DFT results

We ran HSE06+D3(BJ) on H_i near the a-HfO<sub>2</sub>/1L-WSe<sub>2</sub> interface (0.4 Å into the monolayer WSe2 from interface 1, bonded to 1 O at charge +1, bonded to 1 Hf at charge -1) (remark: one site in one model; its depth differs with its charge) and found that its net spin moment (charge state +1) is 0.00 μB, its length of the H atom's shortest bond, to O (charge state +1) is 0.966 Å and its intrinsic atomic orbital (IAO) charge of the H atom (charge state +1) is 0.39 e.

We ran HSE06 hybrid DFT on oxygen vacancy with incorporated sulfur near the interface between amorphous Al<sub>2</sub>O<sub>3</sub> and the amorphous InGaZnO<sub>4</sub> beneath it (1.2 Å into the a-Al<sub>2</sub>O<sub>3</sub> from interface 1) (remark: one site in one model) and found that its net spin moment (charge state +1) is 1 μB, its length of the S atom's shortest bond, to Ga (charge state +1) is 2.239 Å, its intrinsic atomic orbital (IAO) charge of the S atom (charge state +1) is 0.02 e and its largest Hirshfeld spin of one atom, on S (charge state +1) is 0.73 μB.

We ran HSE06 hybrid DFT on Co on Hf's site in free-standing monolayer 1T-HfS2 (remark: such sites, shapes and spins missed their lab check) and found that its net spin moment (charge 0) is 3 μB, its distance from the Co atom to its nearest neighbour, S (charge 0) is 2.35 Å, its Bader charge of the Co atom (charge 0) is 1.01 e, its distance from the Co atom to its nearest neighbour, S (charge -1) is 2.38 Å, its Bader charge of the Co atom (charge -1) is 1.04 e and its net spin moment (charge -2) is 3 μB.

We ran HSE06 hybrid DFT on a C dangling bond (backed by three Si) with added H near the interface of SiO2 on the polar faces of 4H-SiC (model 2) (0.9 Å into the 4H-SiC from interface 2, the C face, (000-1), of 4H-SiC against SiO2) (remark: one site in one model) and found that its net spin moment (charge state 0) is 0.00 μB.

When a vacant O site near the interface of orthorhombic-phase Hf<sub>0.5</sub>Zr<sub>0.5</sub>O<sub>2</sub>(100) on amorphous SiO<sub>2</sub> (site bonded to 1 Hf and 1 Zr, 0.4 Å on the orthorhombic Hf<sub>0.5</sub>Zr<sub>0.5</sub>O<sub>2</sub> side of interface 2) is calculated with HSE06 hybrid DFT (remark: one site in one model), the net spin moment (charge state +2) is 0.00 μB and the shortest distance across the vacancy, Hf-Zr (charge state +2) is 3.80 Å.

When a single oxygen vacancy flanked by 2 N that substitute for 2 O, near the interface of amorphous SiO<sub>2</sub> on amorphous InGaZnO<sub>4</sub> (1.3 Å into the a-InGaZnO<sub>4</sub> from interface 1) is calculated with HSE06 hybrid DFT (remark: one site in one model), the net spin moment (charge state -1) is 1 μB and the largest Hirshfeld spin of one atom, on Ga (charge state -1) is 0.30 μB.

When P_Si + H near the SiO<sub>2</sub>/Si(001) interface (3.7 angstroms inside the silicon from interface 1) is calculated with HSE06 hybrid DFT (remark: one site in one model), the net spin moment (charge state +2) is 0.00 μB.

We ran HSE06 hybrid DFT on an O vacancy near the interfaces of HfO<sub>2</sub> over SiO<sub>2</sub> on Si(001) (0.1 Å into the amorphous SiO2 from interface 2, the first interface of SiO2 with HfO2, at a site bonded to 2 Hf + 1 Si) (remark: one site in one model) and found that its net spin moment (charge state 0) is 0.00 μB and its shortest distance across the vacancy, Si-Hf (charge state 0) is 2.93 Å.

We ran HSE06 hybrid DFT on isolated Zr adatom on an unsupported 1T-ZrSe<sub>2</sub> monolayer (remark: the spin is unsure; such sites, shapes and spins missed their lab check) and found that its net spin moment (charge +2) is 0.0 μB.

We ran HSE06 hybrid DFT on substitutional V on the W site next to a vacancy of S in a freestanding 2H-WS<sub>2</sub> monolayer (remark: such sites, shapes and spins missed their lab check) and found that its net spin moment (charge +1) is 2 μB, its distance from the V atom to its nearest neighbour, S (charge +1) is 2.29 Å, its Bader charge of the V atom (charge +1) is 1.38 e, its net spin moment (charge 0) is 1 μB, its distance from the V atom to its nearest neighbour, S (charge 0) is 2.29 Å and its Bader charge of the V atom (charge 0) is 1.39 e.

We ran HSE06 hybrid DFT on missing O atom near the interface of amorphous Al<sub>2</sub>O<sub>3</sub> with amorphous InGaZn<sub>4</sub>O<sub>7</sub> (2.6 Å deep in the a-InGaZn<sub>4</sub>O<sub>7</sub> layer measured from interface 2, bonded to 3 In) (remark: one site in one model) and found that its net spin moment (charge state 0) is 0.00 μB and its shortest distance across the vacancy, In-In (charge state 0) is 3.07 Å.

We ran HSE06-D3(BJ) on r2SCAN+rVV10 geometries on a single Se atom on freestanding graphene with a pore formed by removing one C₆ ring and replacing the 6 edge atoms with N (landing-site geometry) and found that its net spin moment is 1 μB.

We ran HSE06 hybrid DFT on P substitutional at the Mo site of freestanding single-layer 2H-MoTe<sub>2</sub> (remark: such sites, shapes and spins missed their lab check) and found that its net spin moment (charge +1) is 2 μB, its distance from the P atom to its nearest neighbour, Te (charge +1) is 2.60 Å, its Bader charge of the P atom (charge +1) is -0.28 e, its distance from the P atom to its nearest neighbour, Te (charge 0) is 2.61 Å, its Bader charge of the P atom (charge 0) is -0.29 e and its distance from the P atom to its nearest neighbour, Te (charge -1) is 2.60 Å.

We ran HSE06 hybrid DFT on Cl_Se in free-standing monolayer 2H-WSe<sub>2</sub> under 4% biaxial tensile strain (remark: such sites, shapes and spins missed their lab check) and found that its net spin moment (charge +1) is 0.0 μB, its distance from the Cl atom to its nearest neighbour, W (charge +1) is 2.50 Å and its Bader charge of the Cl atom (charge +1) is -0.59 e.

When hydrogen interstitial near the heterointerface of an amorphous Al<sub>2</sub>O<sub>3</sub> film on amorphous In<sub>3</sub>GaZn<sub>2</sub>O<sub>8</sub> (2.8 Å inside a-In<sub>3</sub>GaZn<sub>2</sub>O<sub>8</sub> from interface 1, coordinated by 1 O (q = +1) or by 1 In and 1 Zn (q = -1)) is calculated with HSE06 hybrid DFT (remark: one site in one model), the net spin moment (charge state -1) is 0.00 μB, the length of the H atom's shortest bond, to Zn (charge state -1) is 1.713 Å and the intrinsic atomic orbital (IAO) charge of the H atom (charge state -1) is -0.36 e.

When an adatom of Ni on free-standing monolayer h-BN is calculated with HSE06 hybrid DFT (remark: such sites, shapes and spins missed their lab check), the net spin moment (charge +1) is 1 μB, the distance from the Ni atom to its nearest neighbour, N (charge +1) is 2.12 Å, the Bader charge of the Ni atom (charge +1) is 0.73 e, the net spin moment (charge 0) is 2 μB, the distance from the Ni atom to its nearest neighbour, N (charge 0) is 2.28 Å and the Bader charge of the Ni atom (charge 0) is 0.02 e.

We ran HSE06 hybrid DFT on Ru substitutional at the Mo site of freestanding single-layer 2H-MoS<sub>2</sub> (remark: such sites, shapes and spins missed their lab check) and found that its net spin moment (charge +2) is 0.0 μB, its distance from the Ru atom to its nearest neighbour, S (charge +2) is 2.36 Å, its Bader charge of the Ru atom (charge +2) is 0.53 e, its net spin moment (charge +1) is 1 μB, its distance from the Ru atom to its nearest neighbour, S (charge +1) is 2.33 Å and its Bader charge of the Ru atom (charge +1) is 0.57 e.

When oxygen vacancy with incorporated nitrogen near the interface between amorphous HfO<sub>2</sub> and the amorphous In<sub>2</sub>O<sub>3</sub> beneath it (2.4 Å into the a-In<sub>2</sub>O<sub>3</sub> from interface 1) is calculated with HSE06 hybrid DFT (remark: one site in one model), the net spin moment (charge state -1) is 0.00 μB, the length of the N atom's shortest bond, to In (charge state -1) is 2.084 Å and the intrinsic atomic orbital (IAO) charge of the N atom (charge state -1) is -0.96 e.

We ran HSE06 hybrid DFT on a missing silicon atom near the interface of pseudomorphic Si<sub>0.5</sub>Ge<sub>0.5</sub> on Si(001) (Si side of interface 1, 2.0 Å in, site bound to 4 Si) (remark: one site in one model) and found that its net spin moment (charge state +1) is 1 μB, its shortest distance across the vacancy, Si-Si (charge state +1) is 3.18 Å and its largest Hirshfeld spin of one atom, on Si (charge state +1) is 0.44 μB.

When one Ne atom on free-standing monolayer h-BN with a triangular nine-atom hole (six B and three N) whose 9 rim atoms each carry one H (in its physisorption well) is calculated with r2SCAN+rVV10, the net spin moment is 0.00 μB.

We ran HSE06 hybrid DFT on an N dangling bond (backed by three Ga) with O in place of the N near the interface of Al2O3 on GaN(0001) (1.3 Å into the GaN from interface 2, the N face, (000-1), of GaN against Al2O3) (remark: one site in one model) and found that its net spin moment (charge state 0) is 0.00 μB, its length of the O atom's shortest bond, to Ga (charge state 0) is 1.908 Å and its intrinsic atomic orbital (IAO) charge of the O atom (charge state 0) is -0.74 e.

We ran HSE06 hybrid DFT on an O dangling bond (backed by one Ge) with added H near the interface of GeO2 on Ge(001) (model 2) (4.3 Å into the a-GeO<sub>2</sub> from interface 2) (remark: one site in one model) and found that its net spin moment (charge state 0) is 0.00 μB.

We ran HSE06 hybrid DFT on O-deficient site (V_O) with 2 H added, close to the a-Al<sub>2</sub>O<sub>3</sub>/a-SiO<sub>2</sub> interface (0.6 Å into the a-Al<sub>2</sub>O<sub>3</sub> from interface 1) (remark: one site in one model) and found that its net spin moment (charge state +2) is 0.00 μB.

We ran HSE06 hybrid DFT on a complex of added H and an N dangling bond (two Si nearest neighbors) in the vicinity of the Si<sub>2</sub>N<sub>2</sub>O/Si(001) interface (3.2 Å into the a-Si<sub>2</sub>N<sub>2</sub>O from interface 2) (remark: one site in one model) and found that its net spin moment (charge state 0) is 0.00 μB.

When an oxygen vacancy near the a-Al<sub>2</sub>O<sub>3</sub>/β-Ga<sub>2</sub>O<sub>3</sub>(-201) interface (3.4 Å deep in the a-Al<sub>2</sub>O<sub>3</sub> layer measured from interface 2, bonded to 3 Al) is calculated with HSE06 hybrid DFT (remark: one site in one model), the net spin moment (charge state +2) is 0.00 μB and the shortest distance across the vacancy, Al-Al (charge state +2) is 3.39 Å.

We ran HSE06 hybrid DFT on V_O + 2H near the interface of a-Al<sub>2</sub>O<sub>3</sub> on bixbyite In<sub>2</sub>O<sub>3</sub>(001) (0.1 Å into the a-Al<sub>2</sub>O<sub>3</sub> from interface 1) (remark: one site in one model) and found that its net spin moment (charge state +1) is 1 μB and its largest Hirshfeld spin of one atom, on H (charge state +1) is 0.32 μB.

We ran HSE06 hybrid DFT on oxygen vacancy with incorporated nitrogen near the interface between amorphous HfO<sub>2</sub> and the amorphous InGa<sub>3</sub>Zn<sub>2</sub>O<sub>8</sub> beneath it (5.8 Å into the a-HfO<sub>2</sub> from interface 1) (remark: one site in one model) and found that its net spin moment (charge state 0) is 1 μB, its length of the N atom's shortest bond, to Hf (charge state 0) is 2.115 Å, its intrinsic atomic orbital (IAO) charge of the N atom (charge state 0) is -0.69 e and its largest Hirshfeld spin of one atom, on N (charge state 0) is 0.76 μB.

We ran HSE06 hybrid DFT on nitrogen-doped phosphorene, nitrogen on the phosphorus site, free-standing monolayer (remark: such sites, shapes and spins missed their lab check) and found that its net spin moment (charge 0) is 0.0 μB, its distance from the N atom to its nearest neighbour, P (charge 0) is 1.76 Å and its Bader charge of the N atom (charge 0) is -2.00 e.

We ran HSE06 hybrid DFT on As on S's site in free-standing monolayer GaS (remark: such sites, shapes and spins missed their lab check) and found that its net spin moment (charge -1) is 0.0 μB, its distance from the As atom to its nearest neighbour, Ga (charge -1) is 2.41 Å and its Bader charge of the As atom (charge -1) is -0.64 e.

We ran HSE06 hybrid DFT on oxygen vacancy near the interface of silicon (001) with HfO<sub>2</sub> (HfO<sub>2</sub>/Si(001) interface 1 (upper Si face), 2.7 Å into the a-HfO<sub>2</sub>, site coordinated by 3 Hf) (remark: one site in one model) and found that its net spin moment (charge state 0) is 0.00 μB and its shortest distance across the vacancy, Hf-Hf (charge state 0) is 3.28 Å.

When a vacant N site with S introduced at the defect near the boundary between Si<sub>3</sub>N<sub>4</sub> and (001)-oriented Si (0.1 angstroms inside the silicon from interface 1) is calculated with HSE06 hybrid DFT (remark: one site in one model), the net spin moment (charge state 0) is 1 μB, the length of the S atom's shortest bond, to Si (charge state 0) is 2.173 Å, the intrinsic atomic orbital (IAO) charge of the S atom (charge state 0) is -0.33 e and the largest Hirshfeld spin of one atom, on Si (charge state 0) is 0.37 μB.

We ran HSE06 hybrid DFT on oxygen vacancy with incorporated nitrogen near the interface between amorphous HfO<sub>2</sub> and the amorphous InGaZn<sub>4</sub>O<sub>7</sub> beneath it (0.9 Å into the a-InGaZn<sub>4</sub>O<sub>7</sub> from interface 2) (remark: one site in one model) and found that its net spin moment (charge state 0) is 1 μB, its length of the N atom's shortest bond, to Zn (charge state 0) is 1.929 Å, its intrinsic atomic orbital (IAO) charge of the N atom (charge state 0) is -0.96 e and its largest Hirshfeld spin of one atom, on N (charge state 0) is 0.72 μB.